We ran DFT-HSE06 on Na3InI3Cl3 (P1) (remark: doubtful: it includes the strain energy of another functional's geometry) and found that its ΔE_mix vs. R-3 Na₃InCl₆ and R-3 Na₃InI₆ is 16.39 meV per atom.